KNa₂Sb [Fm-3m] by r2SCAN+rVV10 => net spin moment 0.00 μB per atom
PbSiO₄ [I4₁/amd] by DFT-HSE06 => formation energy -1.68 eV atom⁻¹
RbInSi₂S₆ [I4/mcm] by r2SCAN+rVV10 => cell volume per atom 27.9 Å^3/atom
Bi₄O₇ [Pnma] by r2SCAN+rVV10 => lowest zone-center optical phonon frequency 28 cm^-1, frequency of the highest optical mode at the Γ point (LO–TO splitting included) 652 cm^-1, mean infrared-active phonon frequency 93 cm^-1
KBr₂Cl [P2/m] by r2SCAN, of the electrons alone, at long wavelengths => birefringence 1.458, refractive index n 2.086
NaMg₂Pd₂Pt [P4/mmm], compare: mixture by LDA against the same mixture => energy above the competing phase assemblage in the local-density approximation 48 meV per atom
Cs2P3 [Fmmm] by DFT-r2SCAN => largest principal effective mass of holes 1.975 m₀, splitting between the top two valence bands at the VBM 0.82 eV, n-type Fermi surface complexity factor N_v*K* 1.4
LaNiC₂ [Amm2] by DFT-r2SCAN => minimum over directions of the r2SCAN phonon-limited resistivity ρ at 300 K 59.87 μΩ·cm, resistivity ratio of the least conductive to the most conductive direction at the r2SCAN level 1.8, electrical resistivity due to phonon scattering at 77 K, calculated with Ziman's formula and the r2SCAN functional 8.30 μΩ·cm, temperature coefficient of the phonon-limited resistivity at 300 K in r2SCAN 0.424 % per K, electron transport lifetime τ_tr at 300 K (Drude model, r2SCAN) 6.2 fs, plasma energy ħω_p (r2SCAN) 3.16 eV
BaVN₂ [Cmce] by DFT-r2SCAN => lattice thermal conductivity anisotropy κ_max/κ_min at 300 K (r2SCAN) 2.4, κ_lat along the lowest-conductivity axis (T = 300 K, r²SCAN) 1.87 W/(m·K), mean relative phonon linewidth at 300 K (r2SCAN) 2.0 %, LTC in the direction of easiest heat flow at 300 K from the phonon Boltzmann equation at the r2SCAN level 4.43 W/(m·K), phonon mean free path at 50% cumulative lattice thermal conductivity at 300 K (BTE, r2SCAN) 9.2 nm, direction-averaged phonon thermal conductivity of the isotopically pure crystal at 300 K from the Boltzmann transport equation with r2SCAN 3.44 W/(m·K)
BaNb₂WSe₆ [P-6], gap: own, wavelength: 589, thickness: 500 by DFT-r2SCAN => calculated energy of the absorption threshold above the fundamental gap 0.02 eV, calculated E_P at the smallest direct gap 2.68 eV, polarization-dependent absorption edge shift 0.69 eV, optical absorption coefficient α at 589 nm 35.51 per μm, photovoltaic efficiency limit for an absorber thickness of 500 nm 32.1 %, refractive index at a wavelength of 589 nm 4.31
NaAgF₂ [Pmmn] by DFT-r2SCAN => calculated smallest direct band-gap energy E_g,dir 2.01 eV
Mo₂MnB₂ [P4/mbm] by DFT-r2SCAN => theoretical density 8.36 g/cm3, energy relative to competing phases -64 meV per atom, cohesive energy 5.87 eV atom⁻¹, density of states at the Fermi level 0.33 per eV per atom
Zr₅Ti₉S₂₈ [P2/m] by r2SCAN+rVV10 => cell volume per atom 20.6 Å^3/atom
SrNiO2 [Cmcm] by r2SCAN+U+rVV10 => net spin moment 0.00 μB per atom
SrTiCl₆ [P4₂/m] by DFT-HSE06 => calculated electronic band gap 3.41 eV
CdIn₄I₂Br₄ [P4/mnc] by r2SCAN+rVV10 => net spin moment 0.00 μB per atom
K₂HgF₂ [I4/mmm] by DFT-HSE06 => calculated electronic band gap 1.27 eV
MnF₂ [P4₂/nmc] by r2SCAN+U => net spin moment 0.00 μB per atom
MgZrRh₂ [Fm-3m] by phonons alone in r2SCAN, at 300 K => r2SCAN electron mean free path at 300 K 27.0 nm
Li2SrHg [Fm-3m] by r2SCAN, from the optical spectrum => Drude plasma frequency 4.31 eV
LaF3 [Pmmn] by DFT-r2SCAN => net spin moment 0.00 μB per atom
MgCl2 [P-31m], gap: HSE06, wavelength: 589, thickness: 500 by r2SCAN with independent particles and HSE06's gap, at 589 nm => refractive index at 589 nm (for photon energies below the direct gap) 1.77, double refraction at 589 nm (if that is longer than the direct-gap wavelength) 0.007
Ti(SCN)₂Cl₂ [P2/c] by r2SCAN+D4 => lowest optic-mode frequency ω_opt,min -18 cm^-1, frequency of the highest optical mode at the Γ point (LO–TO splitting included) 2150 cm^-1
Na3Tl5Sb [P63/mcm] by DFT-r2SCAN => bandwidth of hyperbolic dispersion 0.00 eV, chroma C* 3, CIE L* 87, CIELAB red–green component 2, b* value 1, minimum principal-axis plasma energy ħω_p,min 3.86 eV